First-principles data

Fe₇₁P₁₈Mo₆B₅ metallic glass
functional: DFT-r2SCAN
remark: a learned potential made the glass
density: 7.28 g/cm³

amorphous 53HfO₂-25TiO₂-22SiO₂ (mol%)
functional: r2SCAN+rVV10
remark: a learned potential made the glass
density: 6.56 g/cm³

amorphous 69.5ZrO₂-23.5HfO₂-7Al₂O₃ (mol%)
functional: r2SCAN+rVV10
remark: a learned potential made the glass
density: 6.270 g/cm³
Young's modulus: 155.242 GPa
mean coordination of the cations: 6.360
mean bond length: 2.101 Å
formation energy: -3.630 eV/atom

W₆₀Zr₂₆Ta₁₄ metallic glass
functional: DFT-r2SCAN
remark: a learned potential made the glass
density: 14.375 g/cm³
mean coordination: 12.693
mean bond length: 2.985 Å
formation energy: 0.269 eV/atom

a-Si₀.₇₈Mg₀.₂₂O₀.₅₁₆N₀.₈₄₂
functional: r2SCAN+rVV10
remark: a learned potential made the glass
density: 2.902 g/cm³
Young's modulus: 183.432 GPa
mean coordination of the cations: 4.203
mean bond length: 1.809 Å
formation energy: -1.760 eV/atom

a-As₄₂Se₅₈
functional: r2SCAN+rVV10
remark: a learned potential made the glass
density: 4.447 g/cm³
Young's modulus: 15.371 GPa
mean coordination: 2.420
mean bond length: 2.430 Å
formation energy: -0.040 eV/atom

amorphous 54SiO₂-24.1Al₂O₃-21.9La₂O₃ (mol%)
functional: r2SCAN+rVV10
remark: a learned potential made the glass
density: 3.97 g/cm³

amorphous 64.9HfO₂-15.5Sc₂O₃-12.8Al₂O₃-6.8La₂O₃ (mol%)
functional: r2SCAN+rVV10
remark: a learned potential made the glass
density: 6.89 g/cm³

amorphous 81.7SiO₂-18.3Al₂O₃ (mol%)
functional: a learned potential
density: 2.309 g/cm³
number density: 69.097 atoms/nm³
mean coordination of the cations: 4.044

a-Al₀.₇₆Ba₀.₁₂Sr₀.₁₂O₀.₈₂₄N₀.₃₇
functional: r2SCAN+rVV10
remark: a learned potential made the glass
density: 3.69 g/cm³

amorphous Sb30Ge11Se59
functional: r2SCAN+rVV10
remark: a learned potential made the glass
density: 4.899 g/cm³
Young's modulus: 17.959 GPa
mean coordination: 2.553
mean bond length: 2.568 Å
formation energy: -0.178 eV/atom

amorphous 78.8SiO₂-16.4Sc₂O₃-4.8Ta₂O₅ (mol%)
functional: a learned potential
density: 2.993 g/cm³
number density: 69.468 atoms/nm³
mean coordination of the cations: 4.517

amorphous 55Al₂O₃-23.3SiO₂-21.7CaO (mol%)
functional: r2SCAN+rVV10
remark: a learned potential made the glass
density: 2.94 g/cm³

a-Hf₀.₇La₀.₂₃Y₀.₀₇O₀.₈₆₈N₀.₆₅₅
functional: r2SCAN+rVV10
remark: a learned potential made the glass
density: 8.50 g/cm³

amorphous Si50P30K20 oxide
functional: r2SCAN+rVV10
remark: a learned potential made the glass
density: 2.37 g/cm³

amorphous 80SnO₂-12SiO₂-8WO₃ (mol%)
functional: r2SCAN+rVV10
remark: a learned potential made the glass
density: 6.20 g/cm³

amorphous 81.8Ta₂O₅-18.2PbO (mol%)
functional: r2SCAN+rVV10
remark: a learned potential made the glass
density: 7.523 g/cm³
Young's modulus: 77.157 GPa
mean coordination of the cations: 5.614
mean bond length: 2.021 Å
formation energy: -2.918 eV/atom

a-As₃₂In₅Se₆₃
functional: r2SCAN+rVV10
remark: a learned potential made the glass
density: 4.52 g/cm³

a-Sb₅₆Se₄₄
functional: r2SCAN+rVV10
remark: a learned potential made the glass
density: 5.54 g/cm³

amorphous 47.1In₂O₃-33.8ZnO-19.1WO₃ (mol%)
functional: r2SCAN+rVV10
remark: a learned potential made the glass
density: 6.79 g/cm³

amorphous Ge30In18Te52
functional: r2SCAN+rVV10
remark: a learned potential made the glass
density: 5.66 g/cm³

amorphous Pb50Bi20Ba10Te20 oxide
functional: r2SCAN+rVV10
remark: a learned potential made the glass
density: 7.35 g/cm³

amorphous Ti38Zr33Nb29 oxide
functional: r2SCAN+rVV10
remark: a learned potential made the glass
density: 4.69 g/cm³

amorphous 60.4HfO₂-15.7Al₂O₃-10.1La₂O₃-13.8TiO₂ (mol%)
functional: r2SCAN+rVV10
remark: a learned potential made the glass
density: 6.88 g/cm³